DFT results

rev-vdW-DF2 predicts that solid Zn(acac)2(py) (molecular crystal, space group P21/c, 4 formula units per primitive cell) (remark: this method missed its lab check on differences between like compounds; this functional's sublimation energies depend on the pseudopotentials) has a static sublimation energy (no vibrations) of 157.6 kJ/mol, a sublimation enthalpy at 298 K (estimated as the static energy minus 2RT) of 152.6 kJ/mol, an energy to separate the crystal into unrelaxed molecules of 170.1 kJ/mol and an energy change of a free molecule on relaxing from its shape in the crystal of -12.5 kJ/mol.
r2SCAN meta-GGA predicts that tetragonal (P42/nmc) ZrO2 with Si on 6.25% of the cation sites (clamped to the polar phase's (111) plane at -3% biaxial strain, in its own lowest orientation, one quasi-random Zr30Si2O64 cell) (remark: not checked against measurements; the tetragonal cell is distorted, and is tetragonal only on average) has a shortest edge of the pseudocubic cell of 5.060 Å, a middle edge of the pseudocubic cell of 5.065 Å and a longest edge of the pseudocubic cell of 5.276 Å.
rev-vdW-DF2 gives gaseous In(C5H10NOS)3 (C5H10NOS has SMILES CCN(CC)C(=O)[S-]) (from the crystal with space group P-1, 2 formula units per primitive cell) a dipole moment of 1.55 D, a lowest harmonic wavenumber of 10 cm-1, a mean In-O bond length of 2.278 Å and a mean In-S bond length of 2.566 Å.
r2SCAN meta-GGA predicts that a Ga atom (bonded to 4 O; 2.67 Å from the defect) at interstitial H (charge +1; as a hydroxyl; nearest metals Ga at 2.3 Å, In at 2.5 Å, Ga at 2.5 Å, Zn at 2.6 Å and Ga at 2.7 Å) in InGaZnO4 quenched into the amorphous state at 270 K ps⁻¹ (remark: such values missed their lab check; a learned potential made the glass) has a quadrupole coupling C_Q of ⁷¹Ga of 18.0 MHz and a field-gradient asymmetry η of 0.69.
harmonic transition-state theory on r2SCAN+rVV10//rev-vdW-DF2 predicts that CH3C(CH3)CH3(a) → CH3C(CH2)CH3(a) + H(a) on the Al-terminated (100) face of RuAl (remark: the same calculation in rev-vdW-DF2 missed its lab check on barriers) has a log10 of the forward rate constant in s⁻¹ (200 °C) of -1.9, a log10 of the forward rate constant in s⁻¹ (300 °C) of 0.8, a log10 of the forward rate constant in s⁻¹ (400 °C) of 2.7 and a log10 of the backward rate constant in s⁻¹ (300 °C, per site at unit coverages) of 5.8.
r2SCAN-D4//ωB97X-D3(BJ) gives gas-phase formation of a rearranged O2CH⁺ ion via e⁻ + Mo(O2CH)2 → Mo(O2CH) + O2CH⁺ + 2e⁻ (remark: not checked against measurements) a thermochemical threshold energy at 0 K of 12.91 eV.
DFT-LDA gives perovskite SrTiO3 with 2 Ta substituting for Ti and 1 Sr vacancy per 4 formula units (lowest arrangement found, stress-free, space group C2, pseudocubic axes a ≤ b ≤ c) (remark: the same calculation in PBEsol on the r2SCAN+rVV10 structure missed its lab check) an optical permittivity along a of 5.84, an optical permittivity along b of 5.83 and an optical permittivity along c of 5.82.
CCSD(T)//PBE0-D3(BJ) predicts that the gas-phase reaction Hf(SiMe3)(NMe2)3 → Hf(NMe2)3 + SiMe3 (remark: not checked against measurements) has a bond dissociation enthalpy at 298 K of 288.5 kJ/mol.
HSE06 on r2SCAN geometries gives an O atom (bonded to 3 Ga and 1 Zn; 3.35 Å from the defect) at interstitial H (charge -1; as a hydroxyl; nearest metals Ga at 2.3 Å, Ga at 2.4 Å, Ga at 2.4 Å, Ga at 2.9 Å and Ga at 3.0 Å) in amorphous Ga-Zn oxide (Ga:Zn = 5:1) (remark: such values missed their lab check; a learned potential made the glass; metals trap two of the electrons, and in HSE06 such forms are almost never as stable as charge +1) a quadrupole coupling C_Q of ¹⁷O of 4.66 MHz.
HSE06 on r2SCAN+rVV10 geometries gives Mg+Si co-substituted GaN in the zinc blende structure (cation site fractions: Mg 8.33%, Si 8.33%) (stress-free, one quasi-random Ga40Mg4Si4N48 cell) (remark: not checked against measurements) an energy relative to the wurtzite phase of -3.0 meV per formula unit.
PBE0-D3(BJ) on r2SCAN+rVV10 geometries gives the reaction Si-O + HF → Si-F + H-O of one molecule with one Si-O bond in porous organosilicate glass (SiCOH) with a CH3:Si ratio of 2:3 (Si27C18O45H54 model) (at one 1.62 Å bond picked as typical, with the attacked Si bonded to 3 O and 1 C, and the leaving O to 2 Si at an angle of 141° to the bond) (remark: not checked against measurements; the glass is a bond-switching model) an energy of the molecule beside the bond before it reacts (relative to the free gas and the empty glass) of -0.39 eV.
r2SCAN+rVV10 on rescaled rev-vdW-DF2 geometries predicts that outward diffusion of N at the Mo(110) surface (the most weakly bound atom of an adsorbed layer of 5.3 N atoms/nm² (3 per cell), with the others left on the surface, from its most stable site up to 2.15 Å deep to that on the surface) (remark: not checked against measurements) has an overall barrier (without zero-point energy) of 0.86 eV.